Simulation summary

r²SCAN ΔSCF on r²SCAN+rVV10 geometries run on hydroxylated m-HfO2(-111) with terminal and bridging OH coverages of 2.3 and 2.3 nm⁻², Hf atom (bonded to 4 N and C, and to 2 O of the surface) of intact adsorbed Hf(NEtMe)4, at a coverage of 0.76/nm² (remark: its lab check passed, but had no case like this; its calibration, in a metal, may not carry over; less sure for a transition metal in a compound) finished: core-level Hf 4f7/2 binding energy (from the vacuum level of the adsorbate-free surface, calibrated to one measured line) = 20.92 eV
PBEsol ΔSCF on r²SCAN+rVV10 geometries run on hydroxylated α-cristobalite SiO2(101) (single silanols, 4.9 OH/nm²), Hf atom (in C2H7HfO3; bonded to 3 O, and to 2 O of the surface) of the adsorbed product of the step O-Hf(OMe)3* + H2O → O-Hf(OH)(OMe)2* + MeOH (earlier: Hf(OMe)4 monomer binds at O-H and loses OMe as MeOH), at a coverage of 0.61/nm² (remark: its lab check passed, but had no case like this; its calibration, in a metal, may not carry over; the product may have lower forms; less sure for a transition metal in a compound) finished: core-level Hf 4f7/2 binding energy (from the vacuum level of the adsorbate-free surface, calibrated to one measured line) = 22.04 eV
HSE06 ΔSCF on r²SCAN+rVV10 geometries run on (0001) face of beta-Si3N4 bearing 6.0 NH2 and 6.0 NH species per square nanometre, Hf atom (in C12H27HfO3; bonded to 3 O, and to 2 N of the surface) of the adsorbed product of the step N-H* + Hf(OtBu)4 → N-Hf(OtBu)3* + tBuOH, at a coverage of 0.67/nm² (remark: its lab check passed, but had no case like this; its calibration, in a metal, may not carry over; the product may have lower forms; less sure for a transition metal in a compound) finished: core-level Hf 4f7/2 binding energy (from the vacuum level of the adsorbate-free surface, calibrated to one measured line) = 20.02 eV